| formula | case | method | remark | result |
|---|---|---|---|---|
| Sc in place of Al paired with Sc in place of Al at the 180° domain wall on (10-10) in wurtzite AlN | the zigzag inversion boundary IDB*, charge 0, defect at (0.333, 0.667, 0) and (-0.333, 0.333, 0.5) of the non-polar parent's cell, one defect per 93 Å² of wall, wall moving held flat | r2SCAN+rVV10 | not checked against measurements | largest overall uphill energy for the domain wall to get past the defect, easier of the two directions 3.260 eV; ΔE<sub>barrier</sub> for the DW to pass the defect, overall, harder direction 3.262 eV; clean-wall barrier for an equal wall area 3.109 eV |
| missing O atom at the (010) 180° domain wall of ferroelectric orthorhombic Hf<sub>0.5</sub>Zr<sub>0.5</sub>O<sub>2</sub> (space group Pca2₁) | for a defect in the +2 charge state on the 4-fold oxygen site at (0.25, 0.25, 0.25) of the nonpolar parent cell, one per 53 Å² of wall, cation layers alternating along c, tetragonal distortion unreversed, polar layers in registry, wall advancing without O leaving its cation tetrahedron | LDA on r2SCAN+rVV10 geometries | not checked against measurements; the wall slides freely from some places; uncorrected for its images' field, which can attract the wall | largest overall uphill energy for the domain wall to get past the defect, easier of the two directions 0.936 eV; ΔE<sub>barrier</sub> for the DW to pass the defect, overall, harder direction 1.012 eV |
| Y_Hf–V_O pair at the 180° domain wall lying in the (100) plane of the polar o-phase (Pca2₁) of Hf<sub>0.5</sub>Zr<sub>0.5</sub>O<sub>2</sub> | wall retaining the tetragonal pattern and polar-layer alignment and moving with O kept inside its cation tetrahedron, layer-by-layer cation order along [001], q = +1, defect at reduced coordinates (0, 0, 0) and (0.25, -0.25, 0.25) of the nonpolar parent structure, 3-fold oxygen site, 51 Å² of wall per defect | LDA on r2SCAN+rVV10 geometries | not checked against measurements; the defect changes its form as the wall passes; a layer can be half reversed, so the wall's places are only nominal; the wall slides freely from some places; the fixed cell favours places midway through a step; depends on the cell's width; uncorrected for its images' field, which can attract the wall | largest overall uphill energy for the domain wall to get past the defect, easier of the two directions 0.876 eV; ΔE<sub>barrier</sub> for the DW to pass the defect, overall, harder direction 1.047 eV |
| Al_Hf–V_O pair at the 180° domain wall lying in the (100) plane of the polar o-phase (Pca2₁) of Hf<sub>0.5</sub>Zr<sub>0.5</sub>O<sub>2</sub> | with the tetragonal pattern reversed and the polar layers in register, cations ordered in planes that alternate along c, charge +1, defect at (0, 0, 0) and (-0.25, -0.25, 0.25) of the non-polar parent's cell, 3-fold O site, one defect per 51 Å² of wall, wall moving with oxygen crossing the cation plane | HSE06 on r2SCAN+rVV10 geometries | not checked against measurements; the wall slides freely from some places; a well on the path isn't counted; uncorrected for its images' field, which can attract the wall | largest overall uphill energy for the domain wall to get past the defect, easier of the two directions 0.920 eV; ΔE<sub>barrier</sub> for the DW to pass the defect, overall, harder direction 1.079 eV |